the reaction Ni(tmeda)Cl2* + SiI3* → Ni(tmeda)Cl* + SiClI3* on Ni/Si-terminated NiSi(010) (axes b < a < c), tmeda: tetramethylethylenediamine; harmonic transition-state theory on optB88-vdW//rev-vdW-DF2 (remark: the same calculation in rev-vdW-DF2 missed its lab check on barriers; an adsorbate has partly split; the surface itself rearranges; a reactant or product has no intact minimum; further bonds break past the saddle); common logarithm of the rate constant of the forward reaction in s⁻¹ per site, at 200 °C and unit coverages: 5.6; common logarithm of the rate constant of the forward reaction in s⁻¹ per site, at 300 °C and unit coverages: 6.8; common logarithm of the rate constant of the forward reaction in s⁻¹ per site, at 400 °C and unit coverages: 7.6
reaction Rh(EtCp)(cod)* → Rh(cyclo[CCH2CH2CHCHCH2CH2CH])(EtCp)* + H* on Rh(211) precovered with 11.2 H per nm², 1.78 nm² cell, cod: 1,5-cyclooctadiene; harmonic transition-state theory on RPBE//rev-vdW-DF2 (remark: an adsorbate's ring lies on the surface, and has nearly left its metal; the barrier may be too high, as the path starts above the reactants' lowest state; may be too fast, as any rise to the separated fragments isn't counted; the reactant is unbound in this method, so this means little); base-10 logarithm of the forward reaction rate constant in s⁻¹ at 200 °C: 0.8; base-10 logarithm of the forward reaction rate constant in s⁻¹ at 300 °C: 2.9; base-10 logarithm of the forward reaction rate constant in s⁻¹ at 400 °C: 4.4
reaction Ni(CH3C(O)CHC(CH2)O)(acac)* → Ni(acac)* + CH3C(O)CHC(CH2)O* on Al-terminated NiAl(100), acac: acetylacetonate; harmonic transition-state theory on rev-vdW-DF2 (remark: this method missed its lab check on barriers; the barrier may be far too high, as the path may not begin at the reactant's lowest pose); base-10 logarithm of the forward reaction rate constant in s⁻¹ at 200 °C: 5.3; base-10 logarithm of the forward reaction rate constant in s⁻¹ at 300 °C: 6.8; base-10 logarithm of the forward reaction rate constant in s⁻¹ at 400 °C: 7.9; base-10 logarithm of the per-site reverse rate constant in s⁻¹ at 300 °C and unit coverages: -2.8
dissociation of adsorbed NiCl<sub>2</sub> into NiCl* and Cl* on Ni-terminated δ-Ni<sub>2</sub>Si(100) (lattice parameters b < a < c) bearing 13.4 Si atoms per nm², supercell area of 1.05 nm²; harmonic transition-state theory on r2SCAN+rVV10//rev-vdW-DF2 (remark: the same calculation in rev-vdW-DF2 missed its lab check on clean surfaces' barriers; the surface itself rearranges; it may split as it lands; the saddle is mainly another motion than the bond's breaking); base-10 logarithm of the forward reaction rate constant in s⁻¹ at 200 °C: 10.6; base-10 logarithm of the forward reaction rate constant in s⁻¹ at 300 °C: 10.9; base-10 logarithm of the forward reaction rate constant in s⁻¹ at 400 °C: 11.1
dissociation of adsorbed BHI<sub>2</sub> into adsorbed BHI and I on Mo(110); harmonic transition-state theory on rev-vdW-DF2 (remark: this method missed its lab check on barriers; no saddle, as the path falls straight to the products; further bonds break past the saddle); base-10 logarithm of the forward reaction rate constant in s⁻¹ at 200 °C: 12.1; base-10 logarithm of the forward reaction rate constant in s⁻¹ at 300 °C: 12.2; base-10 logarithm of the forward reaction rate constant in s⁻¹ at 400 °C: 12.3; base-10 logarithm of the per-site reverse rate constant in s⁻¹ at 300 °C and unit coverages: -16.4; common logarithm of the reaction probability per molecule striking the surface from the gas at 300 °C: 0.0
O* + HF* → F* + OH* on Pt(111); harmonic transition-state theory on rev-vdW-DF2 (remark: this method missed its lab check on barriers); common logarithm of the rate constant of the forward reaction in s⁻¹ per site, at 200 °C and unit coverages: 5.2; common logarithm of the rate constant of the forward reaction in s⁻¹ per site, at 300 °C and unit coverages: 6.3; common logarithm of the rate constant of the forward reaction in s⁻¹ per site, at 400 °C and unit coverages: 7.1
cyclo[C(CH<sub>2</sub>CH<sub>3</sub>)(O)CHCCHCH]_ad + O_ad → cyclo[C(CH<sub>2</sub>CH<sub>3</sub>)(O)CHCCCH]_ad + OH_ad on the (100) surface of Ir; harmonic transition-state theory on rev-vdW-DF2 (remark: this method missed its lab check on barriers); common logarithm of the rate constant of the forward reaction in s⁻¹ per site, at 200 °C and unit coverages: 1.9; common logarithm of the rate constant of the forward reaction in s⁻¹ per site, at 300 °C and unit coverages: 3.8; common logarithm of the rate constant of the forward reaction in s⁻¹ per site, at 400 °C and unit coverages: 5.2; base-10 logarithm of the per-site reverse rate constant in s⁻¹ at 300 °C and unit coverages: 2.9
the reaction Hf(NH)Cl* → HfCl* + NH* on Hf/N-terminated HfN(100); harmonic transition-state theory on r2SCAN+rVV10//rev-vdW-DF2 (remark: the same calculation in rev-vdW-DF2 missed its lab check on barriers); base-10 logarithm of the forward reaction rate constant in s⁻¹ at 200 °C: -15.9; base-10 logarithm of the forward reaction rate constant in s⁻¹ at 300 °C: -11.0; base-10 logarithm of the forward reaction rate constant in s⁻¹ at 400 °C: -7.5; base-10 logarithm of the per-site reverse rate constant in s⁻¹ at 300 °C and unit coverages: 8.8
reaction chd* → cyclo[CH2CHCHCHCHCH]* + H* on Ru(0001) precovered with 3.1 Me-amd per nm², 1.59 nm² cell, Me-amd: N,N'-dimethylacetamidinate, chd: 1,3-cyclohexadiene; harmonic transition-state theory on RPBE//rev-vdW-DF2 (remark: may be too fast, as any rise to the separated fragments isn't counted; the reactant is unbound in this method, so this means little); base-10 logarithm of the forward reaction rate constant in s⁻¹ at 200 °C: -23.9; base-10 logarithm of the forward reaction rate constant in s⁻¹ at 300 °C: -18.0; base-10 logarithm of the forward reaction rate constant in s⁻¹ at 400 °C: -13.9
SiCl<sub>4</sub>* → SiCl<sub>3</sub>* + Cl* over Si-terminated tetragonal MoSi<sub>2</sub>(112) in the presence of 1.8 C<sub>6</sub>H<sub>6</sub> per nm², supercell area of 1.65 nm²; harmonic transition-state theory on RPBE//rev-vdW-DF2 (remark: may be too fast, as any rise to the separated fragments isn't counted; the reactant is unbound in this method, so this means little); base-10 logarithm of the forward reaction rate constant in s⁻¹ at 200 °C: 0.6; base-10 logarithm of the forward reaction rate constant in s⁻¹ at 300 °C: 2.6; base-10 logarithm of the forward reaction rate constant in s⁻¹ at 400 °C: 4.1
reaction Ni(iPr-amd)* + H* → Ni* + HiPr-amd* on Al-terminated Ni2Al3(10-11), HiPr-amd: N,N'-diisopropylacetamidine, iPr-amd: N,N'-diisopropylacetamidinate; harmonic transition-state theory on rev-vdW-DF2 (remark: this method missed its lab check on barriers); common logarithm of the rate constant of the forward reaction in s⁻¹ per site, at 200 °C and unit coverages: -5.2; common logarithm of the rate constant of the forward reaction in s⁻¹ per site, at 300 °C and unit coverages: -2.1; common logarithm of the rate constant of the forward reaction in s⁻¹ per site, at 400 °C and unit coverages: 0.2; base-10 logarithm of the per-site reverse rate constant in s⁻¹ at 300 °C and unit coverages: 4.4
splitting of surface-bound SiH<sub>2</sub>I<sub>2</sub> into adsorbed SiH<sub>2</sub>I and one iodine adatom on the silicon-terminated (111) face of NiSi<sub>2</sub> precovered with 15.6 nickel atoms per square nanometer, supercell area of 1.15 nm²; harmonic transition-state theory on rev-vdW-DF2 (remark: this method missed its lab check on clean surfaces' barriers; an adsorbed state may be short-lived; it may split as it lands); base-10 logarithm of the forward reaction rate constant in s⁻¹ at 200 °C: 12.0; base-10 logarithm of the forward reaction rate constant in s⁻¹ at 300 °C: 12.1; base-10 logarithm of the forward reaction rate constant in s⁻¹ at 400 °C: 12.1
the reaction Ti(CH3)2Cp2* → Ti(CH2)(CH3)Cp2* + H* on N/Ti-terminated TiN(100); harmonic transition-state theory on r2SCAN+rVV10//rev-vdW-DF2 (remark: the same calculation in rev-vdW-DF2 missed its lab check on barriers); base-10 logarithm of the forward reaction rate constant in s⁻¹ at 200 °C: -0.4; base-10 logarithm of the forward reaction rate constant in s⁻¹ at 300 °C: 1.6; base-10 logarithm of the forward reaction rate constant in s⁻¹ at 400 °C: 3.1; base-10 logarithm of the per-site reverse rate constant in s⁻¹ at 300 °C and unit coverages: 7.8; common logarithm of the reaction probability per molecule striking the surface from the gas at 300 °C: -6.6
H<sub>2</sub>(ads) → 2 H(ads) on Al-terminated Al<sub>3</sub>Ta(110), C precoverage 10.0 nm⁻², supercell area of 1.4 nm²; harmonic transition-state theory on optB88-vdW//rev-vdW-DF2 (remark: the same calculation in rev-vdW-DF2 missed its lab check on clean surfaces' barriers; the surface itself rearranges; the layer rearranges into a lower form than its reference; counts from the reactant's rearranged layer; may include a further rebuilding of the surface; a lower path may have been missed); base-10 logarithm of the forward reaction rate constant in s⁻¹ at 200 °C: 5.8; base-10 logarithm of the forward reaction rate constant in s⁻¹ at 300 °C: 6.4; base-10 logarithm of the forward reaction rate constant in s⁻¹ at 400 °C: 6.9
reaction Ti(N(CH3)2)4* → Ti(CH3NCH2)(N(CH3)2)3* + H* on Si/Ti-terminated C54-TiSi2(131) (axes a < b < c); harmonic transition-state theory on RPBE//rev-vdW-DF2 (remark: the reactant is unbound in this method, so this means little); base-10 logarithm of the forward reaction rate constant in s⁻¹ at 200 °C: 3.4; base-10 logarithm of the forward reaction rate constant in s⁻¹ at 300 °C: 5.1; base-10 logarithm of the forward reaction rate constant in s⁻¹ at 400 °C: 6.3
the reaction Al(CH3CH(CH2)CH3)(Cp)* → Al(CH3CH(CH2)CH3)* + (Cp)* on Al/Cu-terminated θ-CuAl2(101); harmonic transition-state theory on rev-vdW-DF2 (remark: this method missed its lab check on barriers); base-10 logarithm of the forward reaction rate constant in s⁻¹ at 200 °C: 10.1; base-10 logarithm of the forward reaction rate constant in s⁻¹ at 300 °C: 10.6; base-10 logarithm of the forward reaction rate constant in s⁻¹ at 400 °C: 10.9; base-10 logarithm of the per-site reverse rate constant in s⁻¹ at 300 °C and unit coverages: 9.3
CH<sub>3</sub>CCCCH<sub>2</sub>(ads) → CH<sub>3</sub>CC(ads) + CH<sub>2</sub>C(ads) on RhAl(110) (Al/Rh termination, Al precoverage 15.8 nm⁻²), supercell area of 1.01 nm²; harmonic transition-state theory on rev-vdW-DF2 (remark: this method missed its lab check on clean surfaces' barriers; the surface itself rearranges; only an estimate, as no saddle converged); base-10 logarithm of the forward reaction rate constant in s⁻¹ at 200 °C: 0.7; base-10 logarithm of the forward reaction rate constant in s⁻¹ at 300 °C: 2.8; base-10 logarithm of the forward reaction rate constant in s⁻¹ at 400 °C: 4.3; base-10 logarithm of the per-site reverse rate constant in s⁻¹ at 300 °C and unit coverages: 3.2
reaction TaCp(CO)2* → TaCp(CO)* + CO* on N-terminated ε-TaN(10-11); harmonic transition-state theory on r2SCAN+rVV10//rev-vdW-DF2 (remark: the same calculation in rev-vdW-DF2 missed its lab check on barriers; a pose with a barely broken bond is lower); base-10 logarithm of the forward reaction rate constant in s⁻¹ at 200 °C: 12.0; base-10 logarithm of the forward reaction rate constant in s⁻¹ at 300 °C: 12.1; base-10 logarithm of the forward reaction rate constant in s⁻¹ at 400 °C: 12.2
elementary step IrCl(CO)<sub>3</sub>* → IrCl(CO)<sub>2</sub>* + CO* on IrAl(110) (Al/Ir termination) precovered with 3.9 C<sub>2</sub>H<sub>5</sub> per nm², supercell area of 1.02 nm²; harmonic transition-state theory on rev-vdW-DF2 (remark: this method missed its lab check on clean surfaces' barriers; may be too fast, as any rise to the separated fragments isn't counted); base-10 logarithm of the forward reaction rate constant in s⁻¹ at 200 °C: 8.9; base-10 logarithm of the forward reaction rate constant in s⁻¹ at 300 °C: 9.6; base-10 logarithm of the forward reaction rate constant in s⁻¹ at 400 °C: 10.1
H transfer to the surface (SiH<sub>4</sub>* → SiH<sub>3</sub>* + H*) on the Si-terminated (112) slab of tetragonal WSi<sub>2</sub> with a preadsorbed F layer of 16.9 atoms nm⁻², supercell area of 1.24 nm²; harmonic transition-state theory on r2SCAN+rVV10//rev-vdW-DF2 (remark: the same calculation in rev-vdW-DF2 missed its lab check on clean surfaces' barriers; the surface itself rearranges; the layer has a lower arrangement that the search missed; the layer rearranges into a higher form than its reference, and a lower one may exist; may include a further rebuilding of the surface); base-10 logarithm of the forward reaction rate constant in s⁻¹ at 200 °C: -7.6; base-10 logarithm of the forward reaction rate constant in s⁻¹ at 300 °C: -4.4; base-10 logarithm of the forward reaction rate constant in s⁻¹ at 400 °C: -2.2
dissociation of adsorbed SiH<sub>3</sub>I into SiH<sub>3</sub>* and I* on Si-terminated Mo<sub>5</sub>Si<sub>3</sub>(110); harmonic transition-state theory on r2SCAN+rVV10//rev-vdW-DF2 (remark: the same calculation in rev-vdW-DF2 missed its lab check on barriers; it probably has a faster way to split; only an estimate, as no saddle converged); base-10 logarithm of the forward reaction rate constant in s⁻¹ at 200 °C: 8.2; base-10 logarithm of the forward reaction rate constant in s⁻¹ at 300 °C: 8.9; base-10 logarithm of the forward reaction rate constant in s⁻¹ at 400 °C: 9.4; base-10 logarithm of the per-site reverse rate constant in s⁻¹ at 300 °C and unit coverages: -1.4; common logarithm of the reaction probability per molecule striking the surface from the gas at 300 °C: 0.0
reaction cyclo[CCHCHCHCH]* → cyclo[CCCHCHCH]* + H* on Si-terminated PtSi(011) (axes b < a < c) precovered with 12.7 Pt per nm², supercell area of 1.58 nm²; harmonic transition-state theory on rev-vdW-DF2 (remark: this method missed its lab check on clean surfaces' barriers; the surface itself rearranges; the layer rearranges into a lower form than its reference; an adsorbed state may be short-lived; the layer has a lower arrangement that the search missed; counts from the reactant's rearranged layer; the top may be too high, as its layer is in a higher form than the reactant's; the layer is metastable); base-10 logarithm of the forward reaction rate constant in s⁻¹ at 200 °C: 3.0; base-10 logarithm of the forward reaction rate constant in s⁻¹ at 300 °C: 4.9; base-10 logarithm of the forward reaction rate constant in s⁻¹ at 400 °C: 6.1
loss of one H atom from adsorbed RuO(OH) to the Al/Ru-terminated RuAl(110) surface, leaving RuO<sub>2</sub>* and H*; harmonic transition-state theory on optB88-vdW//rev-vdW-DF2 (remark: the same calculation in rev-vdW-DF2 missed its lab check on barriers); base-10 logarithm of the forward reaction rate constant in s⁻¹ at 200 °C: 4.4; base-10 logarithm of the forward reaction rate constant in s⁻¹ at 300 °C: 6.0; base-10 logarithm of the forward reaction rate constant in s⁻¹ at 400 °C: 7.1; base-10 logarithm of the per-site reverse rate constant in s⁻¹ at 300 °C and unit coverages: 3.9
reaction Al(Me-amd)(CH3)* → Al(Me-amd)* + CH3* on Al/Cu-terminated η2-CuAl(001) (axes b < c < a), Me-amd: N,N'-dimethylacetamidinate; harmonic transition-state theory on r2SCAN+rVV10//rev-vdW-DF2 (remark: the same calculation in rev-vdW-DF2 missed its lab check on barriers); base-10 logarithm of the forward reaction rate constant in s⁻¹ at 200 °C: -3.6; base-10 logarithm of the forward reaction rate constant in s⁻¹ at 300 °C: -0.1; base-10 logarithm of the forward reaction rate constant in s⁻¹ at 400 °C: 2.3; base-10 logarithm of the per-site reverse rate constant in s⁻¹ at 300 °C and unit coverages: 7.9
loss of one I atom from adsorbed SiCl<sub>3</sub>I to the Co/Si-terminated CoSi<sub>2</sub>(110) surface, leaving SiCl<sub>3</sub>* and I*; harmonic transition-state theory on r2SCAN+rVV10//rev-vdW-DF2 (remark: the same calculation in rev-vdW-DF2 missed its lab check on barriers); base-10 logarithm of the forward reaction rate constant in s⁻¹ at 200 °C: 7.7; base-10 logarithm of the forward reaction rate constant in s⁻¹ at 300 °C: 8.5; base-10 logarithm of the forward reaction rate constant in s⁻¹ at 400 °C: 9.1; base-10 logarithm of the per-site reverse rate constant in s⁻¹ at 300 °C and unit coverages: -4.3; common logarithm of the reaction probability per molecule striking the surface from the gas at 300 °C: -1.6